r²SCAN+D4 run on Cs3AgAuCl2Br3 (I4mm) (remark: doubtful: the cell and its end members may not have kept one structure) finished: ΔE_mix vs. I4/mmm Cs₃Ag₂Cl₂Br₃ and I4/mmm Cs₃Au₂Cl₂Br₃ = 0.765 meV atom⁻¹